First-principles data

When BiMgO₃ (space group R3) (wavelength: 430, thickness: 2000, diameter: 80, bias: 5, gap: HSE06, bands: semilocal) is calculated with HSE06, with r2SCAN's spin-orbit correction, the computed band gap in the photodiode is 1.98 eV.
When sodium metaborate (space group R-3c) (wavelength: 248, thickness: 2000, diameter: 50, bias: 3, gap: HSE06, bands: semilocal, hole mobility: 0.5) is calculated with HSE06, without spin-orbit coupling (remark: with an input set by hand), the computed band gap in the photodiode is 6.04 eV.
When NaCd₂InS₄ (space group Pmn2₁) (wavelength: 213, thickness: 1000, diameter: 30, bias: 2, gap: HSE06, bands: semilocal) is calculated with HSE06, with r2SCAN's spin-orbit correction, the computed band gap in the photodiode is 2.61 eV.
We ran HSE06, without spin-orbit coupling on monocalcium aluminate (space group P2₁) (wavelength: 193, thickness: 2000, diameter: 80, bias: 5, gap: HSE06, bands: semilocal) and found that its computed band gap in the photodiode is 6.01 eV.
When PbS3 (space group P21/m) (wavelength: 400, thickness: 2500, diameter: 30, bias: 5, gap: HSE06, bands: semilocal) is calculated with HSE06, with r2SCAN's spin-orbit correction, the computed band gap in the photodiode is 1.18 eV.
When BiAsS₃ (space group P2₁/c) is calculated with HSE06, with r2SCAN's spin-orbit correction, the computed band gap in the photodiode is 1.58 eV.
We ran HSE06, with r2SCAN's spin-orbit correction and a shift set by hand on Ca2CdSb2 (space group Pnma) (wavelength: 430, thickness: 400, diameter: 20, bias: 0.8, gap: HSE06, bands: semilocal, shift: 0.38) (remark: with an input set by hand) and found that its computed band gap in the photodiode is 0.83 eV.
We ran HSE06, with r2SCAN's spin-orbit correction on Ba2Cu2O3 (space group C2/m) and found that its computed band gap in the photodiode is 3.46 eV.